scandium zirconium ruthenium boride Sc2ZrRu5B2 in P4/mbm by r²SCAN → real part ε1 of the complex permittivity for 633 nm light 5.7, optical dielectric constant (imaginary part, 633 nm) 14
SrCuAu11 intermetallic in C2/m by r²SCAN → real part ε1 of the complex permittivity for 633 nm light -10, optical dielectric constant (imaginary part, 633 nm) 9.8
yttrium cobalt silicide YCo2Si4 in Pnma by r²SCAN → real part ε1 of the complex permittivity for 633 nm light 16, optical dielectric constant (imaginary part, 633 nm) 19
lanthanum yttrium bismuth arsenide LaYBiAs in R3m by r2SCAN+rVV10 → real part ε1 of the complex permittivity for 633 nm light 7.6, optical dielectric constant (imaginary part, 633 nm) 9.1
tungsten aluminum silicide WAlSi in Fdd2 by r²SCAN → real part ε1 of the complex permittivity for 633 nm light 20, optical dielectric constant (imaginary part, 633 nm) 20
barium zirconium ruthenium oxide Ba3ZrRu2O9 in P63/mmc by r²SCAN → real part ε1 of the complex permittivity for 633 nm light 4.4, optical dielectric constant (imaginary part, 633 nm) 5.3
calcium nickel rhodium boride Ca2Ni2Rh3B4 in Fmmm by r²SCAN → real part ε1 of the complex permittivity for 633 nm light -1.8, optical dielectric constant (imaginary part, 633 nm) 16
lanthanum scandium rhodium arsenide La2ScRh3As4 in P-4m2 by r²SCAN → real part ε1 of the complex permittivity for 633 nm light 5.6, optical dielectric constant (imaginary part, 633 nm) 12
Hf2RhAl3 in P63/mmc by r²SCAN → real part ε1 of the complex permittivity for 633 nm light 1.3, optical dielectric constant (imaginary part, 633 nm) 21
Zr6PdSb2 in P-62m by r²SCAN → real part ε1 of the complex permittivity for 633 nm light 2.6, optical dielectric constant (imaginary part, 633 nm) 21
Pu(BH4)2 in R-3m by r²SCAN → real part ε1 of the complex permittivity for 633 nm light 2.5, optical dielectric constant (imaginary part, 633 nm) 1.6
MgCuAgAl intermetallic in F-43m by r²SCAN → real part ε1 of the complex permittivity for 633 nm light 6.0, optical dielectric constant (imaginary part, 633 nm) 33